Simulation summary

wurtzite gallium nitride [P63mc], substitutional Fe impurity at the Ga site next to an interstitial H atom, charge +1, spin 5/2, about C3v symmetry, nucleus: Ga with 4 N at 1.94 to 1.95 Å, 3.32 Å from the atom with the most spin, mean of 6 alike by HSE06 (remark: the isotropic part lacks core polarization) -> isotropic ⁶⁹Ga hyperfine coupling a 8.30 MHz, axial ⁶⁹Ga hyperfine coupling b (A∥ = a + 2b) 1.31 MHz